Computed values

orthorhombic KInSe$_{2}$ (space group Fdd2) by r2SCAN+rVV10 => magnetic moment 0.00 μ_B/atom
tetragonal RbLaSe$_{4}$ (space group P4/nbm) by DFT-HSE06 => magnetic moment 0.00 μ_B/atom
Na2SiS3 (space group Cc) by r2SCAN+rVV10 => magnetic moment 0.00 μ_B/atom
Ba3Fe3SbSi2O14 (space group P321) by r2SCAN+U (remark: the magnetic order is undecided) => magnetic moment 0.22 μ_B/atom
orthorhombic GdNpTe$_{4}$ (space group Imm2) by DFT-r2SCAN (remark: the magnetic order is undecided) => magnetic moment 1.76 μ_B/atom
TbCdGa (space group P-62m) by DFT-r2SCAN (remark: 4f moments left out) => magnetic moment 0.00 μ_B/atom
monoclinic AuNb$_{2}$Se$_{6}$ (space group C2/m) by r2SCAN+rVV10 => magnetic moment 0.00 μ_B/atom
cubic Sm$_{2}$Mn$_{2}$O$_{7}$ (space group Fd$\bar{3}$m) by DFT-r2SCAN (remark: 4f moments left out) => magnetic moment 0.55 μ_B/atom